Simulation summary

[r2SCAN+U] BaY₂NiO₅ in Immm, 300 K: frequency below which heat is carried (50%) = 73 cm-1, frequency below which heat is carried (90%) = 284 cm-1
[r2SCAN+U] Fe₆O₇F₅ in C2, 300 K: frequency below which heat is carried (50%) = 77 cm-1, frequency below which heat is carried (90%) = 205 cm-1
[r2SCAN+rVV10] CsAu3Se2 in P-3m1, at 300 K: frequency below which heat is carried (50%) = 20 cm-1, frequency below which heat is carried (90%) = 56 cm-1
[DFT (r2SCAN)] Li₂GeF₆ in P4₂/mnm, 300 K: frequency below which heat is carried (50%) = 77 cm-1, frequency below which heat is carried (90%) = 225 cm-1
[DFT (r2SCAN)] X1-Er₂SiO₅, 600 K: frequency below which heat is carried (50%) = 57 cm-1, frequency below which heat is carried (90%) = 378 cm-1
[r2SCAN+rVV10] BiSb3Se6 in P21/m, at 300 K: frequency below which heat is carried (50%) = 33 cm-1, frequency below which heat is carried (90%) = 99 cm-1
[DFT (r2SCAN)] Al₇BN₈ in Cm, 600 K: frequency below which heat is carried (50%) = 154 cm-1, frequency below which heat is carried (90%) = 348 cm-1
[r2SCAN+U] Mn₂NbO₃(PO₄) in Cm, 300 K: frequency below which heat is carried (50%) = 64 cm-1, frequency below which heat is carried (90%) = 199 cm-1